DFT results

LAK on r²SCAN geometries gives an In atom (bonded to 6 O at 2.07 to 2.26 Å) in amorphous indium-gallium oxide (2:1 In:Ga) (quenched structure 7, no defects) (remark: such values missed their lab check, which had only other elements; a learned potential made the glass; the sign means little, as η is near 1) an indium-115 quadrupolar coupling C_Q of 141 MHz. r²SCAN predicts that an In atom (bonded to 5 O; 3.23 Å from the defect) at an O vacancy holding one H (charge +1; as H on metal; the missing O was bonded to 4 In; nearest metals In at 2.0 Å, In at 2.3 Å, In at 2.5 Å, In at 2.9 Å and Zn at 3.4 Å) in amorphous In-Zn oxide (In:Zn = 5:1) (remark: such values missed their lab check, which had only other elements; a learned potential made the glass) has an indium-115 quadrupolar coupling C_Q of 177 MHz and an electric-field-gradient (EFG) asymmetry η of 0.38.